Simulation summary

With r²SCAN + T-matrix and Boltzmann transport, we obtain for substitutional Fe on the In site (Fe_In) in Ga1 In1 O4 Zn1 (space group R3m) (ordered supercell, q = 0, 5 unpaired spins, defect density 1e20 cm⁻³) (remark: this method missed its lab check; leaves out scattering by the defect's spin or reorientation; the real, disordered material conducts heat much less well) a lattice thermal conductivity along the c axis at 300 K of 16.6 W/m-K.
With r²SCAN + T-matrix and Boltzmann transport, we obtain for bromine on the arsenic site in zincblende indium arsenide (q = +2, n_def = 1 × 10²⁰ cm⁻³, no scattering by free carriers) (remark: this method missed its lab check on dopants that give free carriers; the defect's scattering is probably a little low; the host's gap nearly or wholly closes in this functional) a lattice thermal conductivity at 300 K with defect scattering from force-constant changes only of 12.8 W/m-K.
With r²SCAN + T-matrix and Boltzmann transport, we obtain for substitutional Y on the In site (Y_In) in bixbyite In2O3 (space group Ia-3) (1 × 10²⁰ cm⁻³ defects in the +2 charge state on C2 indium sites, excluding phonon scattering by free carriers) (remark: this method missed its lab check on dopants that give free carriers; the defect's scattering is probably a little low) a lattice thermal conductivity κL at 300 K for a boundary mean free path of 20 nm of 3.35 W/m-K, a lattice thermal conductivity κL at 300 K for a boundary mean free path of 100 nm of 5.34 W/m-K and a lattice thermal conductivity κL at 300 K for a boundary mean free path of 1000 nm of 8.79 W/m-K.
With r²SCAN + T-matrix and Boltzmann transport, we obtain for Ga on Zn's site in zinc-blende ZnSe (space group F-43m) (charge +1, no free-carrier scattering) (remark: this method missed its lab check on dopants that give free carriers; the defect's scattering is probably a little low) a phonon thermal conductivity at 300 K and a defect density of 1 × 10¹⁷ cm⁻³ of 18.2 W/m-K, a 300 K lattice thermal conductivity at a defect density of 1E18 cm-3 of 18.2 W/m-K, a lattice heat conductivity for 1 × 10¹⁹ defects per cubic centimeter at 300 K of 18.0 W/m-K, a kph (300 K, defect conc. 1e20 cm⁻³) of 17.0 W/m-K and a lattice thermal conductivity κL (300 K, 1e21 defects/cm³) of 12.7 W/m-K.
Calculations on Ge on As's site in zinc-blende AlAs (space group F-43m) (charge +1, 2 unpaired electrons, no free-carrier scattering) with HSE06 (partly with r²SCAN force constants) + T-matrix and Boltzmann transport (remark: the same calculation in r2SCAN missed its lab check on dopants that give free carriers; the defect's scattering is probably a little low; leaves out scattering by the defect's spin or reorientation; rough, as its electronic state depends on the k-points) yield a phonon thermal conductivity at 300 K and a defect density of 1 × 10¹⁷ cm⁻³ of 99.6 W/m-K, a 300 K lattice thermal conductivity at a defect density of 1E18 cm-3 of 95.7 W/m-K, a lattice heat conductivity for 1 × 10¹⁹ defects per cubic centimeter at 300 K of 72.7 W/m-K, a kph (300 K, defect conc. 1e20 cm⁻³) of 31.7 W/m-K and a lattice thermal conductivity κL (300 K, 1e21 defects/cm³) of 10.7 W/m-K.
With HSE06 (partly with r²SCAN force constants) + T-matrix and Boltzmann transport, we obtain for substitutional Sc on the Al site (Sc_Al) in corundum (Al2O3) (charge state -1, 1 unpaired electron, free-carrier scattering neglected, defect concentration 1 × 10²⁰ cm⁻³) (remark: the same calculation in r2SCAN missed its lab check on dopants that give free carriers; the defect's scattering is probably a little low; leaves out scattering by the defect's spin or reorientation) a lattice thermal conductivity perpendicular to the c axis at 300 K of 29.3 W/m-K and a lattice thermal conductivity along the c axis at 300 K of 28.9 W/m-K.
Calculations on interstitial Si in BN (space group F-43m) (charge +2, no free-carrier scattering, 1e20 defects/cm³) with r²SCAN + T-matrix and Boltzmann transport (remark: this method missed its lab check on dopants that give free carriers; the defect's scattering is probably a little low) yield a lattice thermal conductivity κL at 300 K with the defect modeled as a massless force-constant perturbation of 246 W/m-K.
Calculations on interstitial Fe in wurtzite GaN (space group P63mc) (charge +2, 4 unpaired electrons, no free-carrier scattering, 1e20 defects/cm³) with HSE06 (partly with r²SCAN force constants) + T-matrix and Boltzmann transport (remark: the same calculation in r2SCAN missed its lab check on dopants that give free carriers; the defect's scattering is probably a little low; leaves out scattering by the defect's spin or reorientation; the force constants are rough) yield a lattice thermal conductivity perpendicular to the c axis at 300 K of 91.2 W/m-K and a lattice thermal conductivity along the c axis at 300 K of 86.8 W/m-K.
Calculations on substitutional C on the N site (C_N) in β-Si3N4 (space group P6_3/m) (Wyckoff 2c N site on the 3-fold axis, charge state +1, off-centre C, phonon–carrier scattering neglected, nd = 1×10²⁰ cm⁻³, orientation-averaged) with r²SCAN + T-matrix and Boltzmann transport (remark: this method missed its lab check on dopants that give free carriers; the defect's scattering is probably a little low; this method makes the pure crystal's conductivity far too high) yield a lattice thermal conductivity κL at 300 K for a boundary mean free path of 20 nm of 20.2 W/m-K, a lattice thermal conductivity κL at 300 K for a boundary mean free path of 100 nm of 45.5 W/m-K and a lattice thermal conductivity κL at 300 K for a boundary mean free path of 1000 nm of 92.6 W/m-K.
With PBEsol (partly with r²SCAN force constants) + T-matrix and Boltzmann transport, we obtain for an interstitial Fe atom (Fe_i) in O1 Zn1 (orientation-averaged, defect charge +3, spin moment 5 μB, concentration 1·10²⁰ cm⁻³, neglecting scattering by free electrons and holes) (remark: the same calculation in r2SCAN missed its lab check on dopants that give free carriers; the defect's scattering is probably a little low; leaves out scattering by the defect's spin or reorientation) a lattice thermal conductivity κL at 300 K with the defect modeled as a massless force-constant perturbation of 21.5 W/m-K.
Calculations on substitutional As on the Te site (As_Te) in Te1 Zn1 (1×10²⁰ cm⁻³ of defects in the -1 charge state, neglecting phonon-carrier scattering) with r²SCAN + T-matrix and Boltzmann transport (remark: this method missed its lab check on dopants that give free carriers; the defect's scattering is probably a little low) yield a lattice thermal conductivity at 300 K with defect scattering from force-constant changes only of 17.1 W/m-K.
With r²SCAN + T-matrix and Boltzmann transport, we obtain for substitutional vanadium on the Mg site in Mg1 O1 (charge state +1, 2 unpaired electrons, free-carrier scattering neglected, defect concentration 1 × 10²⁰ cm⁻³) (remark: this method missed its lab check on dopants that give free carriers; the defect's scattering is probably a little low; leaves out scattering by the defect's spin or reorientation) a lattice thermal conductivity κL at 300 K for a boundary mean free path of 20 nm of 18.1 W/m-K, a lattice thermal conductivity κL at 300 K for a boundary mean free path of 100 nm of 29.3 W/m-K and a lattice thermal conductivity κL at 300 K for a boundary mean free path of 1000 nm of 39.6 W/m-K.
Calculations on substitutional Fe on the Si site (Fe_Si) in 3C-SiC (charge state +2, 2 unpaired electrons, free-carrier scattering neglected, defect concentration 1 × 10²⁰ cm⁻³) with r²SCAN + T-matrix and Boltzmann transport (remark: this method missed its lab check on dopants that give free carriers; leaves out scattering by the defect's spin or reorientation; may not be converged in the phonon mesh) yield a κ_lat at 300 K with the defects modeled as pure mass disorder of 323 W/m-K.
With HSE06 (partly with r²SCAN force constants) + T-matrix and Boltzmann transport, we obtain for an interstitial Mo atom (Mo_i) in cubic BAs (with 1 × 10²⁰ cm⁻³ of charge-neutral defects) (remark: the same calculation in r2SCAN missed its lab check; from a small supercell, whose images affect the defect strongly) a lattice thermal conductivity κL at 300 K for a boundary mean free path of 20 nm of 13.9 W/m-K, a lattice thermal conductivity κL at 300 K for a boundary mean free path of 100 nm of 26.9 W/m-K and a lattice thermal conductivity κL at 300 K for a boundary mean free path of 1000 nm of 42.5 W/m-K.
Calculations on Ni on Si's site in diamond cubic Si (space group Fd-3m) (charge -1, 1 unpaired electron, no free-carrier scattering, 1e20 defects/cm³) with r²SCAN + T-matrix and Boltzmann transport (remark: this method missed its lab check on dopants that give free carriers; leaves out scattering by the defect's spin or reorientation; rough, as its electronic state depends on the k-points; sensitive to a small gap between the defect's levels) yield a lattice thermal conductivity κL at 300 K for a boundary mean free path of 20 nm of 11.6 W/m-K, a lattice thermal conductivity κL at 300 K for a boundary mean free path of 100 nm of 19.7 W/m-K and a lattice thermal conductivity κL at 300 K for a boundary mean free path of 1000 nm of 26.3 W/m-K.
With HSE06 (partly with r²SCAN force constants) + T-matrix and Boltzmann transport, we obtain for substitutional Ru on the Al site (Ru_Al) in zinc blende AlP (1×10²⁰ cm⁻³ of defects in the +1 charge state, neglecting phonon-carrier scattering) (remark: the same calculation in r2SCAN missed its lab check on dopants that give free carriers; the defect's scattering is probably a little low) a lattice thermal conductivity κL at 300 K for a boundary mean free path of 20 nm of 10.8 W/m-K, a lattice thermal conductivity κL at 300 K for a boundary mean free path of 100 nm of 21.1 W/m-K and a lattice thermal conductivity κL at 300 K for a boundary mean free path of 1000 nm of 34.0 W/m-K.
Calculations on an interstitial B atom (B_i) in Ga1 P1 (1×10²⁰ cm⁻³ of defects in the +1 charge state, neglecting phonon-carrier scattering) with HSE06 (partly with r²SCAN force constants) + T-matrix and Boltzmann transport (remark: the same calculation in r2SCAN missed its lab check on dopants that give free carriers; the defect's scattering is probably a little low; from a small supercell, whose images affect the defect strongly) yield a lattice thermal conductivity κL at 300 K for a boundary mean free path of 20 nm of 6.11 W/m-K, a lattice thermal conductivity κL at 300 K for a boundary mean free path of 100 nm of 11.6 W/m-K and a lattice thermal conductivity κL at 300 K for a boundary mean free path of 1000 nm of 17.6 W/m-K.
With HSE06 (partly with r²SCAN force constants) + T-matrix and Boltzmann transport, we obtain for substitutional Ta on the Al site (Ta_Al) in Al1 N1 (q = +1, S = 1/2, no electron-phonon scattering, defect density 1e20 cm⁻³, orientational average) (remark: the same calculation in r2SCAN missed its lab check on dopants that give free carriers; the defect's scattering is probably a little low; leaves out scattering by the defect's spin or reorientation; from a small supercell, whose images affect the defect strongly; the force constants are rough) a lattice thermal conductivity κL at 300 K for a boundary mean free path of 20 nm of 28.0 W/m-K, a lattice thermal conductivity κL at 300 K for a boundary mean free path of 100 nm of 54.6 W/m-K and a lattice thermal conductivity κL at 300 K for a boundary mean free path of 1000 nm of 76.2 W/m-K.
With PBEsol (partly with r²SCAN force constants) + T-matrix and Boltzmann transport, we obtain for an interstitial Si atom (Si_i) in β-Ga2O3 (charge state +4, free-carrier scattering neglected, defect concentration 1×10²⁰ cm⁻³, lattice parameters b < c < a) (remark: the same calculation in r2SCAN missed its lab check on dopants that give free carriers; the defect's scattering is probably a little low; rough, as a distortion around the defect is nearly unstable) a lattice thermal conductivity κ_lat in the [100] direction at 300 K of 6.75 W/m-K, a κph (∥ b, T = 300 K) of 10.1 W/m-K and a lattice contribution to the thermal conductivity normal to both the a and b axes at 300 K of 8.89 W/m-K.
Calculations on substitutional Y (Y_C) in C (space group Fd-3m) (1×10²⁰ cm⁻³ of defects in the +1 charge state, neglecting phonon-carrier scattering) with r²SCAN + T-matrix and Boltzmann transport (remark: this method missed its lab check on dopants that give free carriers; rough, as its electronic state depends on the k-points; rough, as a distortion around the defect is nearly unstable; its structure depends on the supercell's size) yield a κ_lat at 300 K with the defects modeled as pure mass disorder of 565 W/m-K and a lattice thermal conductivity at 300 K with defect scattering from force-constant changes only of 440 W/m-K.
Calculations on Cr on Ge's site in zinc-blende GeSi (space group F-43m) (ordered model, charge -1, 3 unpaired electrons, no free-carrier scattering, 1e20 defects/cm³) with r²SCAN + T-matrix and Boltzmann transport (remark: this method missed its lab check on dopants that give free carriers; leaves out scattering by the defect's spin or reorientation; rough, as its electronic state depends on the k-points; the real, disordered material conducts heat much less well) yield a lattice thermal conductivity κL at 300 K for a boundary mean free path of 20 nm of 7.50 W/m-K, a lattice thermal conductivity κL at 300 K for a boundary mean free path of 100 nm of 14.2 W/m-K and a lattice thermal conductivity κL at 300 K for a boundary mean free path of 1000 nm of 20.0 W/m-K.
With r²SCAN + T-matrix and Boltzmann transport, we obtain for W on Al's site in AlSb (space group F-43m) (charge +1, 2 unpaired electrons, no free-carrier scattering, 1e20 defects/cm³) (remark: this method missed its lab check on dopants that give free carriers; the defect's scattering is probably a little low; leaves out scattering by the defect's spin or reorientation) a lattice thermal conductivity at 300 K with defect scattering from force-constant changes only of 39.2 W/m-K.
Calculations on substitutional F on the P site (F_P) in cubic BP (q = -1, S = 1/2, F relaxed off-site, no electron-phonon scattering) with PBEsol (partly with r²SCAN force constants) + T-matrix and Boltzmann transport (remark: the same calculation in r2SCAN missed its lab check on dopants that give free carriers; leaves out scattering by the defect's spin or reorientation; from a small supercell, whose images affect the defect strongly) yield a phonon thermal conductivity at 300 K and a defect density of 1 × 10¹⁷ cm⁻³ of 491 W/m-K, a 300 K lattice thermal conductivity at a defect density of 1E18 cm-3 of 458 W/m-K, a lattice heat conductivity for 1 × 10¹⁹ defects per cubic centimeter at 300 K of 322 W/m-K, a kph (300 K, defect conc. 1e20 cm⁻³) of 136 W/m-K and a lattice thermal conductivity κL (300 K, 1e21 defects/cm³) of 45.5 W/m-K.
Calculations on Ni on Ga's site in zinc-blende GaAs (space group F-43m) (neutral, 3 unpaired electrons) with HSE06 (partly with r²SCAN force constants) + T-matrix and Boltzmann transport (remark: the same calculation in r2SCAN missed its lab check; leaves out scattering by the defect's spin or reorientation; from a small supercell, whose images affect the defect strongly) yield a phonon thermal conductivity at 300 K and a defect density of 1 × 10¹⁷ cm⁻³ of 46.1 W/m-K, a 300 K lattice thermal conductivity at a defect density of 1E18 cm-3 of 45.5 W/m-K, a lattice heat conductivity for 1 × 10¹⁹ defects per cubic centimeter at 300 K of 41.8 W/m-K, a kph (300 K, defect conc. 1e20 cm⁻³) of 29.2 W/m-K and a lattice thermal conductivity κL (300 K, 1e21 defects/cm³) of 12.3 W/m-K.